Simulation summary

* ZrGe₅N₈ (R3̄m): LDA average volume per atom 10.4 Å³ per atom
* cubic rubidium trifluoromanganate, (001) plane strained biaxially by -4.5%: mBJ net spin moment 0.00 μB per atom
* YAl₄BN₆ (P3m1): PBE me* 1.52 m₀
* AuCd (Pm3̄m), with the lattice vectors of AuZn: BLYP (remark: doubtful) average Fermi velocity 16.27 10⁵ m/s
* Ag₇In₅ (Imm2): PET-OMat-S (machine-learned potential) heat of formation -0.01 eV atom⁻¹
* La₂Y₂Si₃ (P6̄m2), at 1.5 GPa: PBE average volume per atom 30.6 Å³ per atom
* B₃NPAs (Cm): r2SCAN computed band gap Eg 0.32 eV
* FeCoPtNi (Pmmm), under uniaxial strain of +2% in the [010] direction: PBEsol average volume per atom 12.0 Å³ per atom